| compound | space group | case | functional | calculated bandgap [eV] |
|---|---|---|---|---|
| Sc$_{2}$Ga$_{2}$Al$_{3}$N$_{7}$ | #8 | -3.6% (001) biaxial strain, out-of-plane dimension fixed | revPBE | 2.04 |